strontium stannate [#74], +0.8% axial strain in the [100] direction; GGA-PBE; cell length a 5.839 angstrom; unit-cell edge length b 8.147 angstrom; unit-cell edge length c 5.826 angstrom; mass density 6.096 g/cc; average nearest-neighbor distance ⟨d_NN⟩ 2.175 angstrom; minimum first-shell distance around O 2.089 angstrom [experimental value: unstrained SrSnO3 (orthorhombic, Pnma): density 6.56 g/cm³ (powder, X-ray density)]
SnZn3Te4 [P4/mmm]; LAK (remark: doubtful); N(E) within ~0.2 eV of E_F 0.258 states/eV per atom
Sc2AlAs3 [#187]; GGA-PBEsol; mass density 4.787 g/cc; average nearest-neighbor distance ⟨d_NN⟩ 2.694 angstrom; cell length a 3.784 angstrom; unit-cell edge length c 9.556 angstrom; avg. NN distance at the Sc site (6 neighbors) 2.719 angstrom
Al2NP [#160]; CHGNet 0.3.0 (machine-learned potential) (remark: doubtful: it relaxed to a cell whose proportions differ from the given one's by over 8%; without LO-TO splitting); highest optical phonon frequency at Γ 449 1/cm
lutetium nickel borocarbide [#139], biaxially strained by +2.4% in the (110) plane; GGA-PBEsol; average volume per atom 11 Å³/atom
VMoN2 [#187], ε_biax = -1.5% in the (0001) plane, all other strains zero; GGA-PBEsol; N(E) within ~0.2 eV of E_F 0.482 states/eV per atom; energy relative to the unstrained structure 11.03 meV/atom; avg. in-plane stress (+ = tension) -13.11 GPa
β-tin silicon [#141]; r²SCAN; bulk modulus K 109 GPa [experimental value: Si (Fd-3m): bulk modulus 99 GPa (experimental reference value)]
cubic barium stannate, +0.5% axial strain in the [001] direction; r²SCAN; energy relative to the unstrained structure 0.203 meV/atom; uniaxial stress (+ tensile, − compressive) 1.228 GPa